| Formula | Space group | Case | Functional | Remark | Maximum zone-center phonon frequency (no LO-TO splitting) [cm^-1] |
|---|---|---|---|---|---|
| Ta2Si | P-3m1 | -3% biaxial strain in the (10-10) plane | DFT-PBEsol | without LO-TO splitting | 438 |
| niobium vanadium boride NbVB8 | C2/m | at 3 GPa | CHGNet 0.3.0 (machine-learned potential) | without LO-TO splitting | 894 |
| Se1 Si1 Y2 | R-3m | - | PET-OMAD-S (machine-learned potential) | without LO-TO splitting | 312 |
| molybdenum diphosphide (MoP2) | Cmc21 | +2% biaxial strain in the (100) plane, other dimensions held | DFT-r2SCAN | without LO-TO splitting | 503 |
| intermetallic TaPt8 | I4/mmm | +0.8% uniaxial strain along [100] | DFT-r2SCAN | without LO-TO splitting | 176 |
| Hf2ZrCu | P4/mmm | - | DFT-PBEsol | without LO-TO splitting | 183 |
| intermetallic MnAu4 | I4/m | - | DFT-r2SCAN | without LO-TO splitting | 159 |
| MgZn2As2 | P-3m1 | on the lattice of MgZn2P2 | DFT-HSE06 | without LO-TO splitting | 271 |
| intermetallic LuPdCuSn | F-43m | - | DFT-r2SCAN | without LO-TO splitting | 141 |
| intermetallic HfNbZnIn | P4mm | - | DFT-r2SCAN | without LO-TO splitting | 222 |
| scandium selenide Sc2Se | P63mc | - | DFT-PBEsol | without LO-TO splitting | 248 |
| As1 La1 Te1 | P4/nmm | - | DFT-r2SCAN | without LO-TO splitting | 161 |
| C4 Ge1 Hf1 Ti2 | P3m1 | - | PET-OMat-S (machine-learned potential) | without LO-TO splitting | 686 |
| niobium molybdenum silicide NbMo4Si | Amm2 | +2% uniaxial strain along [001], other dimensions held | DFT-r2SCAN | without LO-TO splitting | 304 |
| As1 Cu3 Se2 Te2 | C2 | +1% uniaxial strain along [001] | SevenNet-l3i5 (machine-learned potential) | without LO-TO splitting | 196 |
| fluorite-type PtAl2 | Fm-3m | -1.2% uniaxial strain along [001] | DFT-r2SCAN | without LO-TO splitting | 309 |